crystal & method & remark & result \\
\hline
tetragonal CaO$_{2}$(001) on top of monoclinic Ag$_{2}$ZnSiS$_{4}$(010) & r2SCAN+rVV10 & - & work of separation 0.347 J/m²; shortest distance across 2.90 Å; interface dipole -0.254 eV \\
Fm-3m K2S(110) on Fd-3m Si(100), fit 4 & r2SCAN+rVV10 & - & work of separation 1.10 J/m²; shortest distance across 2.18 Å; interface dipole -2.57 eV \\
Pm-3n W(100) on Pm-3m PrMg(100) & r2SCAN+rVV10 & - & work of separation 3.17 J/m²; shortest distance across 2.89 Å; contact potential 2.64 eV \\
LiCoO2 (10-14)/Ge (100) interface & r2SCAN+rVV10 & - & work of separation 1.33 J/m²; shortest distance across 1.91 Å; interface dipole -0.377 eV \\
tetragonal MgGeAs$_{2}$(001) on top of hexagonal AgAlO$_{2}$(10-10) & r2SCAN+rVV10 & - & work of separation 1.17 J/m²; shortest distance across 1.89 Å; interface dipole 0.569 eV \\
R-3m MgAl2Se4(0001) on P42/m La2Pd2O5(100) & r2SCAN+rVV10 & - & work of separation 0.327 J/m²; shortest distance across 3.00 Å; interface dipole -0.0188 eV \\
cubic Ag(111) on top of orthorhombic Sn$_{2}$S$_{3}$(101), fit 2 & r2SCAN+rVV10 & this method failed a lab check: work of separation & work of separation 0.412 J/m² \\
cubic Ag(111) on top of rhombohedral Cr$_{2}$O$_{3}$(0001) & r2SCAN+rVV10 & this method failed a lab check: work of separation & work of separation 1.10 J/m² \\
rhombohedral NiCl$_{2}$(0001) on top of rhombohedral TlSbTe$_{2}$(0001) & r2SCAN+rVV10 & - & work of separation 0.185 J/m²; shortest distance across 3.54 Å; interface dipole 0.936 eV \\
tetragonal IrO$_{2}$(100) on top of orthorhombic AlGaN$_{2}$(100) [wurtzite (11-20)] & r2SCAN+rVV10 & this method failed a lab check: work of separation & work of separation 2.53 J/m² \\
cubic Au(111) on top of monoclinic La$_{2}$Si$_{2}$O$_{7}$(001) & r2SCAN+rVV10 & this method failed a lab check: work of separation & work of separation 0.650 J/m² \\
Fm-3m TmN(100) on P63/mmc WSe2(0001) & r2SCAN+rVV10 & - & work of separation 0.544 J/m²; shortest distance across 3.18 Å; interface dipole -0.439 eV \\